Cd2SSe [No. 156], In incorporated on the Cd sublattice (next to 3 S and 1 Se), site fraction 1/18 by PBEsol -> a 4.232 angstrom, unit-cell edge length c 6.898 angstrom, mean dopant–neighbour distance over the 4 closest atoms 2.581 angstrom, relative change in volume per atom 0.986 %
HfRu [No. 65], neutral Hf monovacancy, (110) biaxial strain ε = -2%, 32-atom cell, Ru-rich limit by MACE-MPA-0 (machine-learned potential) -> E_form 1.8 eV